Computed values

Sc2GeSe (I41/amd) was studied in r2SCAN+rVV10, where its incompressibility equals 85 GPa.